Formula; Symmetry; Case; Functional; Remark; Result
TaCoNi2; #38; +3% biaxial strain in the (001) plane, other dimensions held; LDA (VWN); -; electronic density of states near the Fermi level (within about 0.2 eV) 0.460 states/eV per atom
HfNb2WC3; #160; at 6 GPa; revTPSS; -; electronic density of states near the Fermi level (within about 0.2 eV) 0.410 states/eV per atom
NbAg8; I4/mmm; -; vdW-DF-cx; -; electronic density of states near the Fermi level (within about 0.2 eV) 0.711 states/eV per atom
Ta7Mo; #12; -; DFT-PBEsol; -; electronic density of states near the Fermi level (within about 0.2 eV) 1.097 states/eV per atom
TaIrCo4; F-43m; +1.5% biaxial strain in the (001) plane, other dimensions held; DFT-HSE06; -; "electronic density of states near the Fermi level (within about 0.2 eV) 0.383 states/eV per atom; spin polarization near the Fermi level -80.34 %; maximum site-projected spin moment 2.128 Bohr magnetons"
MoTlOF2; P4/mmm; -; vdW-DF-cx; -; electronic density of states near the Fermi level (within about 0.2 eV) 0.557 states/eV per atom
AgSnGe2Te4; #10; -; TM; -; electronic density of states near the Fermi level (within about 0.2 eV) 0.448 states/eV per atom
Pd4In3Sn2Sb; #156; -; vdW-DF-C09; -; electronic density of states near the Fermi level (within about 0.2 eV) 0.359 states/eV per atom
SrCaCu2As2; #164; -; DFT-PBEsol; -; electronic density of states near the Fermi level (within about 0.2 eV) 0.119 states/eV per atom
Ru2RhAgAl6; #38; -; r2SCAN+rVV10; -; electronic density of states near the Fermi level (within about 0.2 eV) 0.294 states/eV per atom
Ba2RuCdO6; #225; on the lattice of Ba2RuZnO6; vdW-DF2; -; "electronic density of states near the Fermi level (within about 0.2 eV) 0.514 states/eV per atom; spin polarization near the Fermi level 97.32 %; maximum site-projected spin moment 1.178 Bohr magnetons"
AlGa3N2As2; #160; -; DFT-PBEsol; -; electronic density of states near the Fermi level (within about 0.2 eV) 0.139 states/eV per atom
W2Ru5Ni; #38; -2% biaxial strain in the (001) plane; DFT-r2SCAN; -; "electronic density of states near the Fermi level (within about 0.2 eV) 0.610 states/eV per atom; ⟨σ∥⟩ (tension positive) -13.21 GPa"
NbPdAg; #107; on the lattice of ZrPdAg; WC; doubtful: the average over energy may be far from the value at the Fermi level itself, and can even change the other way; electronic density of states near the Fermi level (within about 0.2 eV) 0.662 states/eV per atom
Ag2CuAl3; P4/mmm; on the lattice of Rh2CuAl3; vdW-DF3-opt1; -; electronic density of states near the Fermi level (within about 0.2 eV) 0.279 states/eV per atom
Y6Te2S; C2/m; on the lattice of In6Te2S; vdW-DF-C09; -; electronic density of states near the Fermi level (within about 0.2 eV) 1.015 states/eV per atom
AuCd4; #87; on the lattice of AuAg4; r2SCAN+SOC; -; electronic density of states near the Fermi level (within about 0.2 eV) 0.249 states/eV per atom
NbWMo2Rh2; Imm2; -; HSEsol; -; electronic density of states near the Fermi level (within about 0.2 eV) 0.594 states/eV per atom
Ta2TiSiC4; #156; +1% biaxial strain in the (10-10) plane; N12; -; "electronic density of states near the Fermi level (within about 0.2 eV) 0.496 states/eV per atom; strain energy 2.231 meV per atom; ⟨σ∥⟩ (tension positive) 2.967 GPa"
LiSc4Ru2; #166; -; DFT (LDA); -; electronic density of states near the Fermi level (within about 0.2 eV) 0.641 states/eV per atom
Hf3Ti3CoSeS; #174; -0.8% biaxial strain in the (0001) plane; DFT-r2SCAN; -; "electronic density of states near the Fermi level (within about 0.2 eV) 0.560 states/eV per atom; strain energy 1.544 meV per atom; ⟨σ∥⟩ (tension positive) -2.038 GPa"
Sc4ZrN5; #87; -; WC; -; electronic density of states near the Fermi level (within about 0.2 eV) 0.145 states/eV per atom
InTe2; P-3m1; +1% biaxial strain in the (10-10) plane, other dimensions held; HSEsol; -; "electronic density of states near the Fermi level (within about 0.2 eV) 0.519 states/eV per atom; Fermi velocity averaged over the Fermi surface 8.012 10⁵ m/s"
Co4Ga3Ge; #166; -; DFT-HSE06; -; "electronic density of states near the Fermi level (within about 0.2 eV) 0.293 states/eV per atom; spin polarization near the Fermi level -10.15 %; maximum site-projected spin moment 1.048 Bohr magnetons"